Simulation summary

gas-phase dissociative ionization ZrCl3(hmds) + e⁻ → ZrCl3 + hmds⁺ (rearranged) + 2 e⁻, hmds: bis(trimethylsilyl)amido
functional: B2GP-PLYP-D3(BJ)//ωB97X-D3(BJ)
remark: not checked against measurements
thermodynamic energy threshold E_thr at 0 K: 10.47 eV

the gas-phase dissociative electron attachment e⁻ + MnCp(CO)2(PH3) → MnCp(CO)(PH3)⁻ + CO
functional: B2GP-PLYP-D3(BJ)//ωB97X-D3(BJ)
remark: not checked against measurements; the double hybrid and the other functionals disagree; spin-contaminated
thermodynamic energy threshold E_thr at 0 K: 2.67 eV

gas-phase dissociative ionization e⁻ + CoCp(C4H6) → CoCp + 1,3-C4H6⁺ + 2 e⁻, ligand: butadiene
functional: B2GP-PLYP-D3(BJ)//ωB97X-D3(BJ)
remark: not checked against measurements
thermodynamic energy threshold E_thr at 0 K: 12.15 eV

the gas-phase dissociative ionization e⁻ + MgPh2 → MgPh + Ph⁺ + 2 e⁻
functional: PBE0-D3(BJ)//ωB97X-D3(BJ)
remark: not checked against measurements
thermodynamic energy threshold E_thr at 0 K: 11.12 eV

the gas-phase ion-pair formation e⁻ + LaCl3(CO) → LaCl3⁻ + CO⁺ + e⁻
functional: ωB97M-V//ωB97X-D3(BJ)
remark: not checked against measurements
thermodynamic energy threshold E_thr at 0 K: 13.32 eV

Cl⁺ fragment ion production via e⁻ + NbCl4(NCO) → NbCl3(NCO) + Cl⁺ + 2e⁻ in the gas phase
functional: CCSD(T)//ωB97X-D3(BJ)
remark: not checked against measurements; some of this molecule's thresholds have a large triples correction
thermodynamic energy threshold E_thr at 0 K: 15.92 eV

the gas-phase dissociative electron attachment e⁻ + SeCl(OtBu) → Se(OtBu)⁻ + Cl
functional: B2GP-PLYP-D3(BJ)//ωB97X-D3(BJ)
remark: not checked against measurements
thermodynamic energy threshold E_thr at 0 K: 0.83 eV

gas-phase dissociative ionization e⁻ + SiCl3(iPr-amd) → SiCl2(iPr-amd) + Cl⁺ + 2 e⁻, iPr-amd: N,N'-diisopropylacetamidinato
functional: B2GP-PLYP-D3(BJ)//ωB97X-D3(BJ)
remark: not checked against measurements
thermodynamic energy threshold E_thr at 0 K: 17.37 eV

gas-phase ion-pair formation e⁻ + Co(acac)(CO) → Co(acac)⁻ + CO⁺ + e⁻, acac: acetylacetonato
functional: B2GP-PLYP-D3(BJ)//ωB97X-D3(BJ)
remark: not checked against measurements
thermodynamic energy threshold E_thr at 0 K: 16.09 eV

gas-phase dissociative electron attachment e⁻ + Y(NH2)(NMe2)2 → Y(NMe2)2⁻ + NH2
functional: r2SCAN-D4//ωB97X-D3(BJ)
remark: not checked against measurements
thermodynamic energy threshold E_thr at 0 K: 3.35 eV

the gas-phase ion-pair formation e⁻ + AsH(NEtMe)2 → As(NEtMe)2⁺ + H⁻ + e⁻
functional: PBE0-D3(BJ)//ωB97X-D3(BJ)
remark: not checked against measurements
thermodynamic energy threshold E_thr at 0 K: 7.88 eV

gas-phase dissociative ionization e⁻ + Ni(Me-amd)2 → Ni(Me-amd)⁺ + Me-amd + 2 e⁻, Me-amd: N,N'-dimethylacetamidinato
functional: B2GP-PLYP-D3(BJ)//ωB97X-D3(BJ)
remark: not checked against measurements
thermodynamic energy threshold E_thr at 0 K: 9.87 eV

gas-phase dissociative ionization e⁻ + BPhCl2 → BCl2 + Ph⁺ + 2 e⁻
functional: CCSD(T)//ωB97X-D3(BJ)
remark: not checked against measurements
thermodynamic energy threshold E_thr at 0 K: 13.36 eV

gas-phase ion-pair formation e⁻ + LaCl2(NEtMe) → LaCl2⁻ + NEtMe⁺ (rearranged) + e⁻
functional: CCSD(T)//ωB97X-D3(BJ)
remark: not checked against measurements
thermodynamic energy threshold E_thr at 0 K: 7.64 eV

the gas-phase dissociative electron attachment e⁻ + Sc(NHMe)3 → Sc(NHMe)2 + NHMe⁻
functional: r2SCAN-D4//ωB97X-D3(BJ)
remark: not checked against measurements
thermodynamic energy threshold E_thr at 0 K: 3.55 eV

gas-phase dissociative ionization e⁻ + ScCl3(NMe3) → ScCl3 + NMe3⁺ + 2 e⁻
functional: ωB97M-V//ωB97X-D3(BJ)
remark: not checked against measurements
thermodynamic energy threshold E_thr at 0 K: 9.57 eV

the gas-phase dissociative electron attachment e⁻ + MoO2Cl2(AsH3) → MoO2Cl(AsH3) + Cl⁻
functional: CCSD(T)//ωB97X-D3(BJ)
remark: not checked against measurements; some of this molecule's thresholds have a large triples correction
thermodynamic energy threshold E_thr at 0 K: -0.10 eV

gas-phase dissociative electron attachment e⁻ + WCl5(NMe3) → WCl5⁻ + NMe3
functional: ωB97M-V//ωB97X-D3(BJ)
remark: not checked against measurements
thermodynamic energy threshold E_thr at 0 K: -2.47 eV

gas-phase dissociative ionization e⁻ + MoO(NMe2)2 → MoO(NMe2) + NMe2⁺ (rearranged) + 2 e⁻
functional: ωB97M-V//ωB97X-D3(BJ)
remark: not checked against measurements
thermodynamic energy threshold E_thr at 0 K: 9.05 eV

gas-phase ion-pair formation e⁻ + Co(tBu-dad)2 → Co(tBu-dad)⁺ + tBu-dad⁻ + e⁻, tBu-dad: 1,4-di-tert-butyl-1,4-diazabutadiene
functional: ωB97M-V//ωB97X-D3(BJ)
remark: not checked against measurements; spin-contaminated
thermodynamic energy threshold E_thr at 0 K: 8.44 eV

the gas-phase ion-pair formation e⁻ + RhCp(CO)(thf) → RhCp(thf)⁻ (as loosely held pieces) + CO⁺ + e⁻, thf: tetrahydrofuran
functional: r2SCAN-D4//ωB97X-D3(BJ)
remark: not checked against measurements; a ground state's spin is unsure
thermodynamic energy threshold E_thr at 0 K: 16.16 eV

gas-phase dissociative ionization e⁻ + Co(CO)2(NO)(thf) → Co(CO)2(thf) + NO⁺ + 2 e⁻, thf: tetrahydrofuran
functional: B2GP-PLYP-D3(BJ)//ωB97X-D3(BJ)
remark: not checked against measurements; spin-contaminated
thermodynamic energy threshold E_thr at 0 K: 11.38 eV

gas-phase electron-impact dissociative ionization AsH2(NiPr2) + e⁻ → NiPr2⁺ (rearranged) + AsH2 + 2e⁻
functional: PBE0-D3(BJ)//ωB97X-D3(BJ)
remark: not checked against measurements
thermodynamic energy threshold E_thr at 0 K: 6.73 eV

gas-phase dissociative electron attachment e⁻ + Pd(OH)(dmap) → Pd(OH)⁻ + dmap, dmap: 1-dimethylamino-2-propoxo
functional: B2GP-PLYP-D3(BJ)//ωB97X-D3(BJ)
remark: not checked against measurements
thermodynamic energy threshold E_thr at 0 K: 1.82 eV

gas-phase dissociative electron attachment e⁻ + SeMe(tBu) → Se(tBu)⁻ + CH3
functional: r2SCAN-D4//ωB97X-D3(BJ)
remark: not checked against measurements
thermodynamic energy threshold E_thr at 0 K: 0.61 eV

the gas-phase dissociative electron attachment e⁻ + Fe(iPr-amd)2 → Fe(iPr-amd) + iPr-amd⁻, iPr-amd: N,N'-diisopropylacetamidinato
functional: B2GP-PLYP-D3(BJ)//ωB97X-D3(BJ)
remark: not checked against measurements; a ground state's spin is unsure
thermodynamic energy threshold E_thr at 0 K: 2.45 eV

gas-phase dissociative ionization e⁻ + SeMe(NiPr2) → Se(NiPr2)⁺ + CH3 + 2 e⁻
functional: CCSD(T)//ωB97X-D3(BJ)
remark: not checked against measurements
thermodynamic energy threshold E_thr at 0 K: 9.33 eV

gas-phase dissociative electron attachment e⁻ + Ga(NH2)(NHtBu)2 → Ga(NHtBu)2⁻ + NH2
functional: B2GP-PLYP-D3(BJ)//ωB97X-D3(BJ)
remark: not checked against measurements
thermodynamic energy threshold E_thr at 0 K: 2.24 eV

the gas-phase dissociative electron attachment e⁻ + FeCl2(CO)2 → FeCl(CO)2⁻ + Cl
functional: CCSD(T)//ωB97X-D3(BJ)
remark: not checked against measurements; a large triples correction
thermodynamic energy threshold E_thr at 0 K: 1.28 eV

gas-phase dissociative ionization e⁻ + Cu(nacnac)(CNMe) → Cu(nacnac)⁺ + CNMe + 2 e⁻, CNMe: methyl isocyanide, nacnac: N,N'-dimethyl-2,4-pentanediiminato
functional: r2SCAN-D4//ωB97X-D3(BJ)
remark: not checked against measurements
thermodynamic energy threshold E_thr at 0 K: 8.50 eV

gas-phase dissociative electron attachment e⁻ + BMe3(SMe2) → BMe2(SMe2)⁻ (as loosely held pieces) + CH3
functional: r2SCAN-D4//ωB97X-D3(BJ)
remark: not checked against measurements
thermodynamic energy threshold E_thr at 0 K: 2.45 eV

gas-phase dissociative ionization e⁻ + SeMePh → SePh + CH3⁺ + 2 e⁻
functional: ωB97M-V//ωB97X-D3(BJ)
remark: not checked against measurements
thermodynamic energy threshold E_thr at 0 K: 12.21 eV